First-principles data

| formula | space group | functional | rigidity modulus [GPa] | E-modulus [GPa] |
|---|---|---|---|---|
| TlTe₃ | Im3̄m | r²SCAN+rVV10 | 12 | 34 |